Calculated properties

HSE run on RhLa₂ (space group R3̄m, No. 166), -1.6% isotropic strain within the (0001) plane finished: theoretical band gap = 0.00 eV
GGA-PBEsol run on In₂NAs (space group Pmc2₁, No. 26) finished: theoretical band gap = 0.00 eV
RS-DDH+SOC run on BiSI (space group P3m1) finished: theoretical band gap = 1.47 eV [experimental value: BiSI (Pnma): optical gap = 1.64 eV (optical absorption)]
LDA run on Ga₂Ni₃Ge (space group P3̄m1, No. 164) finished: theoretical band gap = 0.00 eV
HSE run on NbW2Pd3 (space group P4/mmm) finished: theoretical band gap = 0.00 eV
HISS run on K2Na2TiTe4 (space group C222), +2% biaxial strain in the (100) plane finished: theoretical band gap = 2.49 eV
mBEEF run on ZrCo2P2 (space group P-3m1) finished: theoretical band gap = 0.00 eV
B3LYP+SOC run on Pb₅S₂Se₂Te (space group R3m, No. 160) finished: theoretical band gap = 0.49 eV
HSE run on In7P2As2Sb3 (space group I-4m2) finished: theoretical band gap = 0.27 eV
evGW@r²SCAN run on InSb3STe3Se2 (space group Cm) finished: theoretical band gap = 0.88 eV
r²SCAN run on SnZn4Se5 (space group Imm2), +1% biaxial strain in the (001) plane, other dimensions held finished: theoretical band gap = 1.19 eV
HSE12 run on VCdMgO₄ (space group Cm, No. 8) finished: theoretical band gap = 3.89 eV
PBEsol0 run on ZnAgCuSiSTe₃ (space group P1, No. 1), +1.6% isotropic strain within the (001) plane finished: theoretical band gap = 1.62 eV
HISS+SOC run on W₃SiGe₅ (space group C2, No. 5), +1.8% shear, axes [001] and [010] finished: theoretical band gap = 0.00 eV
HSE run on NaLiIn2O4 (space group I-4) finished: theoretical band gap = 3.07 eV
rev-vdW-DF2 run on Ca2Ti2SnSiO10 (space group C2), +2.25% biaxial strain in the (010) plane finished: theoretical band gap = 2.70 eV
DD-r²SCANH+SOC run on Bi₂La₂O₄SeS (space group Pm, No. 6) finished: theoretical band gap = 3.28 eV
SCAN+rVV10 run on ScSbO₄ (space group C2/m, No. 12) finished: theoretical band gap = 3.44 eV
HSE run on Ca2Au4ZnGaIn2 (space group C222), on the lattice of Ba2Au4ZnGaIn2 finished: theoretical band gap = 0.00 eV
HSE12 run on 2H-Ag finished: theoretical band gap = 0.00 eV [experimental value: Ag (phase not stated): band gap = 0 eV (a metal, no gap)]
HSE run on cassiterite (SnO₂), +1.5% shear, axes [100] and [001] finished: theoretical band gap = 2.79 eV [experimental value: SnO2 (P42/mnm): band gap = 3.7 eV (n-type)]
r²SCAN+rVV10+SOC run on WMoNb₃ (space group Cmcm, No. 63) finished: theoretical band gap = 0.00 eV
DD-RSH-CAM+SOC run on Ba₃As₆N₈O₆ (space group P3̄, No. 147) finished: theoretical band gap = 5.85 eV
HSE run on Lu₂NS (space group R3m, No. 160) finished: theoretical band gap = 0.00 eV
GGA-PBEsol run on MgPdCuSi (space group F-43m) finished: theoretical band gap = 0.00 eV
HISS run on ZnSeF (space group C2, No. 5) finished: theoretical band gap = 2.94 eV
HSE run on Ag₂CaSe₂ (space group P3̄m1, No. 164) finished: theoretical band gap = 1.52 eV
HSE run on ordered Sc₀.₅Al₀.₅N (space group C2/m, No. 12), +2% uniaxial deformation along [100] finished: theoretical band gap = 1.84 eV
DD-RSH-CAM run on CdNa₂Cl₄ (space group Cmmm, No. 65) finished: theoretical band gap = 7.60 eV
rVV10 run on MgSnSe₂ (space group P6₃mc, No. 186) finished: theoretical band gap = 0.92 eV
DSH run on AuKRbAs (space group P2₁/m, No. 11), -0.75% isotropic strain within the (010) plane finished: theoretical band gap = 2.04 eV
HSEsol run on RaLi₄Sb₂ (space group R3̄m, No. 166), +1% isotropic strain within the (0001) plane finished: theoretical band gap = 1.03 eV